{"compound": "InS", "system": "sheet, +3% uniaxial strain along a shortest lattice vector", "method": "HSE06@PBE", "IP [eV]": 6.83}
{"compound": "WMoS2Se2", "system": "atomically thin sheet", "method": "DFT (PBE)", "IP [eV]": 5.39}
{"compound": "ordered MoS0.5Se1.5", "system": "atomically thin sheet, in-plane uniaxial ε = +2%, ⊥ shortest lattice translation, other dimensions kept constant", "method": "HSEsol", "remark": "doubtful", "IP [eV]": 5.81}
{"compound": "ordered GaTe0.5Se0.5", "system": "atomically thin sheet", "method": "DFT (PBE)", "remark": "doubtful", "IP [eV]": 5.56}
{"compound": "ZrS2", "system": "atomically thin sheet", "method": "DFT (PBE)", "IP [eV]": 6.47}
{"compound": "Na2H6SnSe6", "system": "atomically thin sheet", "method": "PBE+D3(BJ)", "IP [eV]": 5.30}
{"compound": "WTe2", "system": "atomically thin sheet", "method": "DFT (PBE)", "IP [eV]": 4.59}
{"compound": "MoSTe", "system": "atomically thin sheet", "method": "DFT (PBE)", "remark": "doubtful", "IP [eV]": 5.46}
{"compound": "GeS", "system": "atomically thin sheet, +1.5% in-plane biaxial strain", "method": "HSE06@PBE", "IP [eV]": 5.61}
{"compound": "LiBiCl4", "system": "sheet", "method": "RPBE", "IP [eV]": 7.67}
{"compound": "CuAlI4", "system": "atomically thin sheet, +1% in-plane biaxial strain", "method": "DFT (PBE)", "IP [eV]": 4.82}
{"compound": "BaBi2Te4", "system": "atomically thin sheet", "method": "DFT (PBEsol)", "IP [eV]": 5.71}
{"compound": "In3Al2GaSe6", "system": "atomically thin sheet, uniaxial strain εxx = +0.75%, x ∥ shortest lattice vector", "method": "HSE06@PBE", "remark": "doubtful", "IP [eV]": 6.60}
{"compound": "SnGeSe2", "system": "sheet, +4.5% biaxial strain in its plane", "method": "DFT (LDA)", "IP [eV]": 5.28}
{"compound": "HfPtSe3Te", "system": "sheet", "method": "DFT (r2SCAN)", "remark": "doubtful", "IP [eV]": 4.62}
{"compound": "Sc2P2SeS3Te2", "system": "atomically thin sheet", "method": "hybrid DFT (HSE06)", "remark": "doubtful", "IP [eV]": 6.55}
{"compound": "SnSSe", "system": "sheet", "method": "PBE0@PBE", "remark": "doubtful", "IP [eV]": 6.69}
{"compound": "BiAsSe2Te", "system": "atomically thin sheet, -2% in-plane biaxial strain", "method": "DFT (PBE)", "remark": "doubtful", "IP [eV]": 5.70}
{"compound": "SbGaSe2Te", "system": "sheet", "method": "MS2", "remark": "doubtful", "IP [eV]": 4.44}
{"compound": "ordered W0.5Mo0.5O3", "system": "atomically thin sheet, -0.8% in-plane biaxial strain", "method": "DFT (PBEsol)", "remark": "doubtful", "IP [eV]": 8.71}
{"compound": "SnS2", "system": "atomically thin sheet, +1.5% in-plane biaxial strain", "method": "DFT (PBEsol)", "IP [eV]": 6.92}
{"compound": "W2S3Se", "system": "sheet", "method": "DFT (r2SCAN)", "remark": "doubtful", "IP [eV]": 5.49}
{"compound": "AsSbSeTe2", "system": "atomically thin sheet", "method": "DFT (PBE)", "remark": "doubtful", "IP [eV]": 5.50}
{"compound": "GaGe2SbS5", "system": "atomically thin sheet", "method": "DFT (PBEsol)", "remark": "doubtful", "IP [eV]": 5.21}